Simulation summary

crystal  space group  method  result
CsCaYCl6  P312  r2SCAN+rVV10  magnitude of the Cl quadrupole coupling constant 5.46 MHz; frequency of the uppermost Cl NQR line 3.12 MHz
Ti3TaSn2C2  P3m1  r²SCAN  Sn 5p electron count per atom (filled states) 2.8; centre of gravity of the occupied Sn 5p states with respect to the Fermi energy -3.85 eV; C 2p electron count per atom (filled states) 3.3; centre of gravity of the occupied C 2p states with respect to the Fermi energy -4.14 eV